LiNbO3-type manganese metatitanate | r2SCAN+U, an upper bound | potential well depth ΔE of the polar state: 40.3 meV per atom | ferroelectric switching barrier: 40.3 meV per atom
Ta7MnFe8Sb7Te (100) (F-43m) | r2SCAN | surface energy γ: 2.1 J/m2
Sc2CO (R-3m) | TASK | calculated Eg^dir − Eg (TASK): 0.58 eV
Cu3TaSe2S2 (Cmm2) | r2SCAN | mass density: 5.68 g/cc | energy above the lowest-energy combination of other phases: -2 meV per atom | cohesive energy (E_coh): 4.49 eV atom⁻¹
KGaAl2SnP4 (P3m1) | HSE06 | calculated bandgap energy: 1.5 eV
Cu2GeO3 (Amm2) | HSE06 | E_form: -0.9 eV atom⁻¹
HfCuSn (P6_3mc) | r2SCAN | K0: 115 GPa
AgFePt2O6 (C2/m), temperature: 300 | Boltzmann equation in PET-OMat, on a structure that the potential relaxed and DFT didn't | mean lattice thermal conductivity κL at 300 K (BTE, machine learning potential): 20.62 W m-1 K-1 | κL along the highest-κL direction (BTE, MLIP, 300 K): 27.59 W m-1 K-1 | MLIP-BTE phonon thermal conductivity at 300 K, minimised over all directions: 7.88 W m-1 K-1 | max-to-min anisotropy ratio of the phonon thermal conductivity at 300 K from BTE calculations with a machine-learned force field: 3.50 | average isotopically pure lattice thermal conductivity at 300 K (BTE, machine-learning potential): 20.87 W m-1 K-1 | mode-averaged relative phonon linewidth ⟨Γ/ω⟩ (MLFF + BTE, 300 K): 0.89 %
copper aluminium ditelluride (Pmc2_1), carriers: electrons | PBEsol, with HSE06's band energies | electron mobility μe along the most favorable axis, from full electron–phonon matrix elements: 690 cm²/(V s) | electron mobility weighted by the density-of-states effective mass to the power 3/2: 150 cm²/(V s) | τm (electrons): 85 fs | magnitude of the Seebeck coefficient at an electron concentration of 10¹⁸ cm⁻³ in that model: 360 μV K⁻¹ | acoustic-mode share of the resistance to electron transport, to the nearest 5 percent: 10 % | DOS effective mass m*d of electrons with HSE06 band energies: 0.43 m₀
TiTaRe2 (210) (Fm-3m) | r2SCAN | surface energy γ: 3.6 J/m2
HfPo (P4/nmm) | r2SCAN+D4 (remark: the magnetic order is undecided) | magnetic moment per atom: 0.0 μB per atom
Gd2MnAl3 (R-3m) | r2SCAN | largest atomic magnetic moment: 7.40 Bohr magnetons | μ0M: 1.12 T | magnitude of the spin polarisation P at the Fermi energy: 23 % | E(lowest non-FM order) − E(FM): -64 meV per magnetic atom
MgHfB4 (P6/mmm) | r2SCAN | K0: 189 GPa
Mg4B2O3 (P-3m1) | r2SCAN | mass density: 3.26 g/cc | energy above the lowest-energy combination of other phases: 48 meV per atom | cohesive energy (E_coh): 5.08 eV atom⁻¹ | DOS at the Fermi level: 0.06 per eV per atom
MgV2B6 (P6/mmm), spin-orbit: if heavy | r2SCAN | minimum over directions of the phonon-limited resistivity ρ at 300 K (r2SCAN, with SOC correction if any): 15.45 micro-ohm cm | r2SCAN electrical resistivity anisotropy ratio (max/min, including any SOC correction): 2.71 | phonon-limited electrical resistivity at 77 K from the Ziman formula: 0.79 micro-ohm cm | d ln ρe-ph/dT at T = 300 K (r2SCAN, SOC-corrected where applicable): 0.509 % per K | Drude momentum relaxation time of electrons at 300 K in r2SCAN, with any spin-orbit coupling correction included: 13.0 fs | ħω_p (r2SCAN, incl. any SOC correction): 4.38 eV
La4Ir6O19 (I23), no spin | r2SCAN | E_form: -1.9 eV atom⁻¹